* solid C9H18N3O6Sb (SMILES CN(C)C(=O)[O][Sb]([O]C(=O)N(C)C)[O]C(=O)N(C)C), molecular crystal in the P21/c structure, primitive cell of 4 formula units: r2SCAN-D4//rev-vdW-DF2 (remark: the same calculation in rev-vdW-DF2 missed its lab check on differences between like compounds) static sublimation energy (no vibrations) 141.1 kJ/mol, sublimation enthalpy at 298 K (estimated as the static energy minus 2RT) 136.2 kJ/mol, D4 dispersion part of the static sublimation energy 76.6 kJ/mol